First-principles data

crystal; symmetry; case; method; remark; result
SrAu2Ga2; P4/nmm; at 2 GPa; DFT-HSE06; -; mean atomic volume 21.1 A^3/atom
rhombohedral LiScO2 (lithium scandate); R-3m, #166; -; rigid-ion Morse (force field); without LO-TO splitting; highest phonon wavenumber at q = 0 (without LO–TO splitting) 959 1/cm
rhombohedral Pt4GeTe5; R-3m, #166; -1.2% isotropic strain within the (11-20) plane; DFT-PBEsol; -; "density of states N(E) averaged over approximately EF ± 0.2 eV 0.469 states/eV per atom; E_strain 3.273 meV atom⁻¹; direction-averaged in-plane stress σip (positive for tension) -2.031 GPa"
monoclinic ordered Zr0.5Ti1.5CoNiGe2; Pm, #6; at 4.5 GPa; DFT (LDA); -; density of states N(E) averaged over approximately EF ± 0.4 eV 0.740 states/eV per atom